When iron monoaluminide (FeAl) in #123 is calculated with Meep, on r²SCAN, the WGP extinction ratio at 248 nm is 33.4 dB and the pass-axis transmittance of the wire grid at 248 nm is 44 %. We ran Meep, on r²SCAN with the gap of HSE06 on C1 F1 N2 Tb1 in #63 and found that its WGP extinction ratio at 248 nm is 0.7 dB and its pass-axis transmittance of the wire grid at 248 nm is 98 %. We ran Meep, on r²SCAN+U with the gap of HSE06 on Ba2 Cu2 O10 Pt1 Sr1 Y2 in #12 and found that its WGP extinction ratio at 248 nm is 4.4 dB and its pass-axis transmittance of the wire grid at 248 nm is 85 %. We ran Meep, on r²SCAN on Ag2 Sn2 Sr1 in #139 and found that its WGP extinction ratio at 248 nm is 19.4 dB and its pass-axis transmittance of the wire grid at 248 nm is 44 %. We ran Meep, on r²SCAN+rVV10 on Sc4 Si1 Te3 in #13 and found that its WGP extinction ratio at 248 nm is 29.0 dB and its pass-axis transmittance of the wire grid at 248 nm is 45 %. We ran Meep, on r²SCAN+U with the gap of HSE06 on Fe5 O8 Si1 in #14 and found that its WGP extinction ratio at 248 nm is 11.1 dB and its pass-axis transmittance of the wire grid at 248 nm is 63 %. When Ga7 Pb2 in #162 is calculated with Meep, on r²SCAN, the WGP extinction ratio at 248 nm is 18.2 dB and the pass-axis transmittance of the wire grid at 248 nm is 63 %. We ran Meep, on r²SCAN on N2 Zr3 in #167 and found that its WGP extinction ratio at 248 nm is 39.0 dB and its pass-axis transmittance of the wire grid at 248 nm is 43 %.